When SrTa2O6 (space group P4/mmm) is calculated with r2SCAN, the slope of Eg versus pressure is 10.5 meV/GPa, the computed V(dE_g/dV) is -2.27 eV, the computed logarithmic volume derivative of the minimum direct bandgap is -1.64 eV and the K is 217 GPa. We ran r2SCAN+U on Ca2AlVO5 (space group Cm) and found that its slope of Eg versus pressure is 0.8 meV/GPa, its computed V(dE_g/dV) is -0.12 eV, its computed logarithmic volume derivative of the minimum direct bandgap is 0.19 eV, its d ln M/d ln V is 0.16 and its K is 144 GPa. We ran r2SCAN+rVV10 on C4H10I3NOPb (space group P212121) and found that its slope of Eg versus pressure is -77.2 meV/GPa, its computed V(dE_g/dV) is 0.95 eV, its computed logarithmic volume derivative of the minimum direct bandgap is 0.14 eV and its K is 12.3 GPa. We ran r2SCAN+rVV10 on BaSiAs2 (space group I-42d) and found that its slope of Eg versus pressure is -103 meV/GPa, its computed V(dE_g/dV) is 4.88 eV, its computed logarithmic volume derivative of the minimum direct bandgap is 4.88 eV and its K is 47.3 GPa. We ran r2SCAN on Lu2Mo4O15 (space group P21/c) and found that its slope of Eg versus pressure is 4.3 meV/GPa, its computed V(dE_g/dV) is -0.21 eV and its K is 48.0 GPa. We ran r2SCAN on SrBi2TiO6 (space group R3) and found that its slope of Eg versus pressure is -27.1 meV/GPa, its computed V(dE_g/dV) is 1.81 eV, its computed logarithmic volume derivative of the minimum direct bandgap is 1.59 eV and its K is 66.8 GPa. We ran r2SCAN on CaTi(PO4)2 (space group P-3m1) and found that its slope of Eg versus pressure is 26.2 meV/GPa, its computed V(dE_g/dV) is -2.36 eV, its computed logarithmic volume derivative of the minimum direct bandgap is -1.46 eV and its K is 90.2 GPa. When TlTbSe2 (space group R-3m) is calculated with r2SCAN+rVV10 (remark: 4f levels left out), the slope of Eg versus pressure is -111 meV/GPa, the computed V(dE_g/dV) is 5.13 eV, the computed logarithmic volume derivative of the minimum direct bandgap is 1.15 eV and the K is 46.1 GPa. We ran r2SCAN+U on Fe(SeO4)F (space group C2/c) and found that its slope of Eg versus pressure is 7.5 meV/GPa, its computed V(dE_g/dV) is -0.35 eV, its computed logarithmic volume derivative of the minimum direct bandgap is -0.35 eV, its d ln M/d ln V is 0.01 and its K is 47.6 GPa. When Sn2S3 (space group P21/m) is calculated with r2SCAN+rVV10, the slope of Eg versus pressure is -190 meV/GPa, the computed V(dE_g/dV) is 4.37 eV, the computed logarithmic volume derivative of the minimum direct bandgap is 3.59 eV and the K is 23.0 GPa. We ran r2SCAN+rVV10 on Bi5Al3Cl12 (space group R-3c) and found that its slope of Eg versus pressure is -18.5 meV/GPa, its computed V(dE_g/dV) is 0.37 eV, its computed logarithmic volume derivative of the minimum direct bandgap is -0.06 eV and its K is 20.1 GPa. When Pb2GeF8 (space group C2/m) is calculated with r2SCAN, the slope of Eg versus pressure is -52.7 meV/GPa, the computed V(dE_g/dV) is 2.88 eV, the computed logarithmic volume derivative of the minimum direct bandgap is 1.33 eV and the K is 54.6 GPa.